DFT results

## c-boron nitride, substitutional Mn impurity at the B site, charge +1, spin 1/2, about D2d symmetry, nucleus: B with 4 N at 1.56 to 1.57 Å, 3.62 Å from the atom with the most spin, mean of 2 alike
PBEsol on HSE06 geometries results
remark: not a gapped ground state in this method
¹¹B isotropic HFCC: 0.30 MHz
¹¹B anisotropic hyperfine constant b (A∥ = a + 2b): 0.59 MHz
¹¹B quadrupolar coupling constant CQ: -0.11 MHz
net unpaired spin inside the atomic Voronoi polyhedron: 0.000 electrons